According to PBE0-D3(BJ)//ωB97X-D3(BJ), the gas-phase protolysis Ru(acac)2(CO)2 + N2H4 → Ru(NH2NH)(acac)(CO)2 + Hacac (Hacac: acetylacetone (enol), acac: acetylacetonate) (remark: the same calculation in ωB97M-V missed its lab check on activation energies) has an activation enthalpy at 298 K (from separated reactants, singlet path) of 82.6 kJ/mol. At the r²SCAN+rVV10 level, single Y atom on freestanding monolayer 1H-MoTe<sub>2</sub> with an O_Te substitutional defect in the upper face (remark: this method missed its lab check) shows an energy relative to the free atom (at the transition state for passing through) of -1.73 eV, an energy relative to bulk Y (at the transition state for passing through) of 2.60 eV and an energy relative to an adatom on the pristine sheet (at the transition state for passing through) of 0.29 eV. At the rev-vdW-DF2//r²SCAN+rVV10 level, the reaction O-Sn(tBu)(NMe2)2* + NH3 → O-Sn(tBu)(NH2)(NMe2)* + HNMe2 (co-reactant's ligand exchange; following O-H* + Sn(tBu)(NMe2)3 → O-Sn(tBu)(NMe2)2* + HNMe2; the grafted Sn is bonded to one O of the surface) on hydroxylated α-cristobalite SiO<sub>2</sub>(101) (single silanols, 4.9 OH/nm²) (in-plane supercell area of 1.63 nm²) (remark: r2SCAN+rVV10 missed its lab check on barriers; a lower path may exist) shows an activation barrier (from the adsorbed state) of 0.82 eV, a transition-state energy (relative to the separated reactants) of 0.18 eV and a reverse barrier (from the adsorbed products) of 0.57 eV. According to r²SCAN-D4/SMD//B3LYP-D4, aqueous-phase scission of the indium–arsenic bond in InCl<sub>2</sub>(H<sub>2</sub>O)-AsH<sub>2</sub> (a molecular model for InAs) by HF (explicit solvation by 3 extra H2O, etchant conc. 1 M, alternate mechanism to the lowest found, via initial addition of the new ligand to the metal) (remark: this method missed its lab check; the vibrations don't confirm a saddle; the metal has fewer neighbors than in many solids, so may react far more easily than its film; the metal may hold too few waters; ωB97M-V's barriers on metals are below measured ones) has a Gibbs energy barrier at 25 °C (largest rise from the reactants or any minimum reached first) of 60.2 kJ/mol. At the ωB97M-V/SMD//B3LYP-D4 level, the aqueous cleavage of the Si-C bond of SiH-CH2 at a corner of the cage Si4(CH2)6, whose other corners bear H (a cluster model of SiC) by HF2⁻ (3 further explicit waters, etchant at 1 mol/L, direct path with no adduct) (remark: this method missed its lab check) shows a Gibbs energy of the reactant complex relative to the separated reactants (25 °C) of 26.4 kJ/mol, a Gibbs energy of the transition state relative to the separated reactants (Si-F forms, Si-C breaks and H transfer, 25 °C) of 161.2 kJ/mol and a Gibbs energy of the product complex relative to the separated reactants (25 °C) of -52.7 kJ/mol. According to r²SCAN+rVV10, a bilayer of GaSe-type Ga2SSe (Se-Ga-Ga-S from the bottom) on ZrS2 sliding from AbC AbbA to AbC BccB stacking (stacking written from the bottom layer up, anion sites capitalized, lattice mismatch fully accommodated by strain) (remark: not checked against measurements; the shear stress is rough) has a peak interlayer shear stress (out of AbC AbbA stacking) of 360 MPa. According to r2SCAN, vacancy-mediated Sb diffusion in Ru<sub>2</sub>Al<sub>3</sub> (space group I4/mmm) (initial configuration Sb on Ru site plus V(Ru), ground-state pair has Sb shifted to the Al site) has a Bader charge of Sb (in the lowest state) of -1.03 e, a magnetic moment of Sb (in the lowest state) of 0 μB, a relaxation volume (in the lowest state) of 10.4 Å³, a shortest Sb-Ru distance (in the lowest state) of 2.58 Å and a shortest Sb-Al distance (in the lowest state) of 2.72 Å. At the r2SCAN level, a freestanding 1.73-nm-thick (010)-oriented thin film of ZrSi<sub>2</sub> (space group Cmcm) (11 atomic layers thick, terminated on each side by Si 2.14 Å above the next Zr plane before relaxation, current in the [100] direction at 300 K) (remark: not checked against measurements) shows a ballistic conductance per width (Fermi level shifted by -0.2 eV) of 12.7 G₀/nm, a ballistic conductance per width (Fermi level shifted by -0.1 eV) of 12.3 G₀/nm, a ballistic conductance per width (Fermi level shifted by +0.1 eV) of 11.5 G₀/nm and a ballistic conductance per width (Fermi level shifted by +0.2 eV) of 11.4 G₀/nm.